Simulation summary

When Ag6SrBa2 (space group P6/mmm) is calculated with HSE06, the elastic tensor component C33 is 32.45 GPa, the elastic tensor component C44 is 16.96 GPa and the νH is 0.302.

We ran HLE17 on B substituting for C (site 2 of 2) in RbKPdC2 (space group P3m1) (1 in 12) (remark: doubtful) and found that its cell spin magnetic moment is 1 μ_B and its largest local magnetic moment (spin contribution) is 0.243 μ_B.

When the (100) surface of Fe3PtNi3 (space group I4mm) (6.4 Å film) is calculated with r2SCAN (remark: doubtful: the cell's symmetry or starting geometry may have kept it from a lower structure), the slab thickness between the outermost nuclei is 6.001 Å.

When SrO2 (space group Cmcm) is calculated with M05, the calculated largest gap near EF is 5.099 eV and the calculated highest occupied to lowest unoccupied eigenvalue gap is 5.099 eV.

We ran HSE06+D3(BJ) on a neutral Ta interstitial in TaNb2MoS8 (space group Cm) (24-atom cell, from the pure elements) (remark: doubtful: it includes the strain energy of another functional's geometry) and found that its E_f is -3.13 eV.

We ran LDA on a (10-10) slab of GaInO2 (space group R-3m) (film 3.5 angstroms in thickness) (remark: doubtful: it includes the strain energy of another functional's geometry) and found that its E_surf is 1.37 J/m^2.

We ran r2SCAN on the Cr_Ge defect in thortveitite-type Sc2Ge2O7 (1 of 6 replaced) and found that its cell spin magnetic moment is 2 μ_B and its largest local magnetic moment (spin contribution) is 1.636 μ_B.

When 4H-ZnS is calculated with r²SCAN+SOC, the calculated largest gap near EF is 2.724 eV and the calculated highest occupied to lowest unoccupied eigenvalue gap is 2.724 eV. Measurements on it find a band gap of 3.85 eV (4H).